Simulation summary

Compound  Space group  Case  Functional  Remark  Result
Cu$_2$MnRh$_5$  I4/mmm  -  hybrid DFT (HSE06)  -  calculated VBM–CBM gap 0.0 eV
As$_2$O$_6$Ra  P-31m  -  DFT (PBEsol)  -  min. optical phonon freq. at Γ (imag. as negative) 82.16 cm-1
C$_6$Ta$_3$Ti$_2$W  P-3m1  -  hybrid DFT (HSE06)  -  near-Fermi-level density of states (DOS, window half-width ≈ 0.4 eV) 0.257 states/eV per atom
AsBa$_3$Br$_2$Cl  P4/mmm  -  DFT (PBEsol)  doubtful  ⟨ε$_∞$⟩ 5.695; long-wavelength index of refraction (isotropic average) 2.386
CH$_3$GeNO  Pnma  under 6 GPa pressure  HSE06+D3  -  calculated VBM–CBM gap 6.4 eV
MoSi$_2$  P4/mmm  -  HSEsol  -  calculated VBM–CBM gap 0.0 eV
ScPtCuIn  F-43m  -  DFT-LDA  -  near-Fermi-level density of states (DOS, window half-width ≈ 0.2 eV) 0.517 states/eV per atom; mean carrier speed at the Fermi energy 5.581 10⁵ m/s
F$_6$KP  R-3  +5.4% [0001]/[11-20] shear strain  HISS  -  average electron effective mass 0.59 m₀